[MACE-MPA-0 (machine-learned potential)] CsRbIn2O2 (space group Cm): Hill shear modulus = 11.07 GPa, Young's modulus (Voigt–Reuss–Hill average) = 28.09 GPa, Voigt-Reuss-Hill Poisson ratio ν_VRH = 0.269, longitudinal sound velocity vl (polycrystalline) = 2.753 km/s, transverse wave speed cT in a polycrystalline solid = 1.548 km/s, θD from elastic constants = 167.4 K
[r2SCAN-L] orthorhombic LaNiO3 (space group No. 74): DOS within ~0.2 eV of EF = 0.307 states/eV per atom
[HISS] monoclinic FeCo2InGa3 (space group No. 12): calculated band gap Eg = 0.0 eV
[GGA-PBEsol] hexagonal MoN2 (molybdenum dinitride) (space group No. 194), at 10 GPa: calculated band gap Eg = 1.1 eV